Simulation summary

According to PBEsol, In2Ga2N3As (Pmm2, #25) has a density of states N(E) averaged over approximately E_F ± 0.2 eV of 0.115 states/eV per atom.
At the HSE06 level, VNbSiGe (Pmm2, #25) shows a density of states N(E) averaged over approximately E_F ± 0.2 eV of 0.384 states/eV per atom, a mean carrier speed at the Fermi energy of 5.464 10⁵ m/s, a shear modulus (VRH average) of 68.96 GPa, a Hill Young's modulus E_H of 182.8 GPa, a ν_VRH of 0.326 and a polycrystalline longitudinal sound velocity of 6.265 km/s.
According to r2SCAN, Al4NSb3 (I-42m, #121) (uniaxial [110] strain of +3%) has a lattice parameter a of 5.832 Å, a c lattice constant of 10.92 Å, a density ρ of 4.360 g/cm3, an avg. NN distance r_NN of 2.227 Å, a shortest Al–neighbor distance in the first coordination shell of 1.957 Å and a maximum first-shell bond length around aluminum of 1.963 Å.
According to PBEsol, AuAlSe2 (R-3m, #166) has a min. optical phonon freq. at Γ (imag. as negative) of 62.29 1/cm, a mean high-frequency relative permittivity of 8.797, an isotropically averaged refractive index n(λ → ∞) of 2.966 and a double refraction (n_e − n_o) of 0.521.